Simulation summary

Crystal  Space group  Case  Functional  Remark  Result  expt.
InAl4As5  C222_1, No. 20  (601) face  r²SCAN+rVV10  may be polar  surface energy γ 1.04 J/m2  -
Sc2NiCu  Fm-3m, No. 225  -  r2SCAN  -  ρ(300 K) for 8 nm × 8 nm wire from r2SCAN 23.9 μΩ·cm  -
ZnTa2O6  P4_2/mnm, No. 136  -  r²SCANh  -  theoretical minimum direct band gap 4.31 eV; bandgap calculated with spin–orbit coupling (SOC) 4.31 eV; ρ 8.47 g/cm3; decomposition energy (negative if stable) 7 meV/atom  ZnTa2O6 (Pbcn): band gap = 4.36 eV
VBO4  I-4, No. 82  -  HSE06  -  theoretical E_gap 4.50 eV  -
SiPS  Pnna, No. 52  -  r2SCAN  -  ρ 2.27 g/cm3; E_coh per atom 4.12 eV atom⁻¹  -
tetragonal CuI  -  -  HSE06  -  theoretical minimum direct band gap 2.85 eV  CuI (F-43m): band gap = 3.1 eV (approximate value)
Sn(C2H6)(HF)2F2·2H2O  P1, No. 1  gap: G0W0  the Bethe-Salpeter equation (on r²SCAN's bands, from G0W0's gap)  -  theoretical first bright exciton energy (based on the G0W0 gap) 6.59 eV  -
ZnSb3O8  P-42_1m, No. 113  -  r2SCAN  -  smallest eigenvalue of the plasma frequency tensor 1.41 eV; ωp,mid/ωp,max (principal values) 1; solar-weighted absorptance of a planar surface 81 %; daylight transmittance at a film thickness of 10 nm 91 %; −Re(ε)/Im(ε) at a wavelength of 633 nm 0.00; reflectance R at λ = 633 nm 9 %  -
WP  P63/mmc  (10-10) surface  r2SCAN  -  work function Φ 4.81 eV  -
KSbSe2  Cc  -  at 0 K, r²SCAN+rVV10  -  maximum clamped Pockels coefficient r^S 20.45 pm/V; max. n³r^S 342.2 pm/V; clamped (n³r/ε)_max with ε along the field 33.32 pm/V  -
TlNbSe3  Pnma, No. 62  -  r²SCAN+rVV10  -  ρ 6.94 g/cm3; decomposition energy (negative if stable) 17 meV/atom; E_coh per atom 4.21 eV atom⁻¹  -
Fe2Co  I4/mmm, No. 139  -  r2SCAN  -  B0 196 GPa  -